Computed values

HfTaC<sub>2</sub> (Cm, #8) / PBE / energy of formation: -0.86 eV/atom
YScGaN<sub>3</sub> (Pmmm, #47) / PET-MAD-S 1.6+D3(BJ) (machine-learned potential) / energy of formation: -1.42 eV/atom